Computed values

formula, symmetry, system, theory, result
HfP2, Pnma, -, "r2SCAN+rVV10, quasi-harmonic to first order", r²SCAN orientation-averaged coefficient of linear thermal expansion at room temperature 7.8 ×10⁻⁶ K⁻¹; r2SCAN average linear TEC in the range 300–1000 K 8.4 ×10⁻⁶ K⁻¹; thermodynamic Gruneisen parameter γth at room temperature from the r2SCAN meta-GGA 1.42; thermal pressure coefficient αK_T at room temperature calculated with r²SCAN 3.22 MPa/K
CoIrB2, Pmc21, -, r²SCAN, magnetization M 0.00 μB per atom
K2BaO2, "I-42d, tetragonal", -, HSE06, calculated direct gap Eg^dir 2.99 eV; mass per unit volume 3.56 g/cm^3; energy relative to the most stable decomposition products 40 meV atom⁻¹
KCrP2S7, "C2, monoclinic", -, "PBEsol+DMFT at 600 K, paramagnetic", largest equal-time local moment ⟨m_z²⟩^(1/2) from dynamical mean-field theory (DMFT) 3.31 μ_B; largest long-lived local moment along one axis in paramagnetic DMFT 3.1 μ_B; PM-phase electronic gap within DMFT 1.8 eV
Na3RhH4, "Cmcm, orthorhombic", -, HSE06, calculated bandgap 1.51 eV
Sr3Os2Tc2O12, "Pm, monoclinic", -, r²SCAN, highest magnetic moment on any atom 1.28 μ_B; Js 0.00 T
Y2NiIr6, "R-3m, rhombohedral", -, r²SCAN, mean atomic volume 17.0 A^3/atom
BaVHO2, P4/mmm, -, r2SCAN+U+rVV10, highest magnetic moment on any atom 1.42 μ_B; Js 0.00 T; energy gain of the FM state over the most stable alternative spin configuration -141 meV per magnetic atom
Cd2SiS4, "I-42m, tetragonal", -, r²SCAN, mass per unit volume 3.65 g/cm^3; cohesive energy of the solid 3.46 eV per atom
jadeite (NaAlSi2O6), -, compare: mixture, RPBE against the same mixture, RPBE energy relative to the mixture of competing phases 71 meV atom⁻¹
CsTlIn2Te4, "I422, tetragonal", -, r²SCAN, magnetization M 0.00 μB per atom
CuAuF5, "P-1, triclinic", -, r²SCAN, calculated bandgap 0.74 eV
Cs2Pb3F14, C2/m, -, r²SCAN, calculated bandgap 3.34 eV
Ba3CdNb2O9, P-3m1, -, r²SCAN, optical dielectric constant calculated with r2SCAN 4.62
MgBeI4, "I41/a, tetragonal", -, r2SCAN+rVV10, heat of formation -0.88 eV per atom
CaRh3B2, "P6/mmm, hexagonal", -, "PBEsol, quasi-harmonic to first order", "αL (directional mean, 300 K, PBEsol) 8.4 ×10⁻⁶ K⁻¹; mean linear CTE (300–1000 K, PBEsol) 9.5 ×10⁻⁶ K⁻¹; thermodynamic Gruneisen parameter γth from PBEsol at room temperature 1.88; (1/a)(da/dT) at room temperature from PBEsol 8.1 ×10⁻⁶ K⁻¹; PBEsol linear thermal expansion coefficient along the b axis at room temperature 8.1 ×10⁻⁶ K⁻¹; c-axis coefficient of thermal expansion αc at room temperature calculated with PBEsol 9.0 ×10⁻⁶ K⁻¹"
PrAlSi2, P-3m1, -, r²SCAN, heat of formation -0.52 eV per atom
BeCN2, R-3m, -, r2SCAN+rVV10, calculated bandgap 2.85 eV
CaZrO2, "P63/mmc, hexagonal", -, r2SCANh, calculated direct gap Eg^dir 1.57 eV; mass per unit volume 5.42 g/cm^3; energy relative to the most stable decomposition products 110 meV atom⁻¹
MnCo2, "Cmmm, orthorhombic", -, r²SCAN, magnetization M 2.30 μB per atom
CsCoF4, "P4/mmm, tetragonal", -, PBE, highest magnetic moment on any atom 2.85 μ_B; Js 0.00 T; energy gain of the FM state over the most stable alternative spin configuration -208 meV per magnetic atom
LiCo2BS4, "I-4, tetragonal", -, r²SCAN, heat of formation -0.54 eV per atom
CeCo4B4, P42/nmc, -, r²SCAN, heat of formation -0.39 eV per atom
NiCoSe2, "P-3m1, trigonal", -, PBE, mean atomic volume 15.1 A^3/atom